- Si(100)-(2×1) with Cl-saturated dimers (1 Cl on each dimer Si), one impact of a neutral 75 eV Ar atom, incident along the normal, aimed at a point 0.1 Å from the highest atom, which is Cl, on a line that passes 0.10 Å from Cl 1.9 Å above the top and 0.67 Å from Si at the top, slab at 0 K, depths below the host's highest atom, negative above it: r2SCAN molecular dynamics (remark: one trajectory, not a mean) projectile d$_{NN}$ (t = 37.2 fs) 3.47 Å, projectile d$_{NN}$ (t = 69.6 fs) 3.00 Å, projectile d$_{NN}$ (t = 152.2 fs) 3.43 Å, projectile d$_{NN}$ (t = 236.2 fs) 3.31 Å, projectile d$_{NN}$ (t = 278.2 fs) 3.27 Å, projectile d$_{NN}$ (t = 362.2 fs) 3.52 Å
- fluorinated monoclinic HfO2(-111), with 18.3 F per nm², one impact of a neutral 25 eV He atom, incident along the normal, on a line that passes 1.14 Å from F 1.0 Å above the top and 1.30 Å from Hf 0.5 Å below the top, slab at 0 K, depths below the host's highest atom, negative above it: r2SCAN molecular dynamics (remark: one trajectory, not a mean) projectile d$_{NN}$ (t = 12.3 fs) 1.54 Å, projectile d$_{NN}$ (t = 14.4 fs) 1.59 Å, projectile d$_{NN}$ (t = 34.6 fs) 1.28 Å, projectile d$_{NN}$ (t = 43.3 fs) 1.68 Å, projectile d$_{NN}$ (t = 107.4 fs) 1.47 Å, projectile d$_{NN}$ (t = 182.8 fs) 1.51 Å
- clean TiN(100), one impact of a neutral 25 eV H atom, incident along the normal, aimed at a point 0.1 Å from the highest Ti atom, on a line that passes 0.10 Å from Ti 0.2 Å below the top and 0.10 Å from N 2.2 Å below the top, slab at 0 K, depths below the host's highest atom, negative above it: r2SCAN molecular dynamics (remark: the pseudopotentials make the closest collision's repulsion too high; one trajectory, not a mean; leaves out the loss to the electrons, which may be larger) projectile d$_{NN}$ (t = 0.1 fs) 2.84 Å, projectile d$_{NN}$ (t = 1 fs) 2.21 Å, projectile d$_{NN}$ (t = 1.9 fs) 1.58 Å, projectile d$_{NN}$ (t = 2.8 fs) 0.96 Å, projectile d$_{NN}$ (t = 3.5 fs) 0.72 Å, projectile d$_{NN}$ (t = 4.5 fs) 1.17 Å
- α-quartz SiO$_{2}$(0001) with 9.7 geminal silanols per nm² and an OH-for-F exchange density of 6.3 nm⁻², one impact of a neutral 25 eV Ar atom, incident along the normal, aimed at a point 0.1 Å from the highest Si atom, on a line that passes 1.10 Å from F 0.1 Å above the top and 1.50 Å from O 0.4 Å below the top, slab at 0 K, depths below the host's highest atom, negative above it: r2SCAN molecular dynamics (remark: one trajectory, not a mean) projectile d$_{NN}$ (t = 1.2 fs) 3.24 Å, projectile d$_{NN}$ (t = 7.1 fs) 2.64 Å, projectile d$_{NN}$ (t = 13 fs) 2.09 Å, projectile d$_{NN}$ (t = 20.4 fs) 1.73 Å, projectile d$_{NN}$ (t = 30.4 fs) 1.73 Å, projectile d$_{NN}$ (t = 54.1 fs) 2.18 Å
- pristine amorphous Al$_{2}$O$_{3}$ surface, one impact of a neutral 35 eV Ar atom, incident along the normal, aimed at a point 0.1 Å from the highest Al atom, on a line that passes 0.10 Å from Al 0.5 Å below the top and 1.69 Å from O at the top, slab at 0 K, depths below the host's highest atom, negative above it: r2SCAN molecular dynamics (remark: one trajectory, not a mean; a learned potential made the glass) projectile d$_{NN}$ (t = 71.3 fs) 3.21 Å, projectile d$_{NN}$ (t = 95.1 fs) 3.18 Å, projectile d$_{NN}$ (t = 120.7 fs) 3.53 Å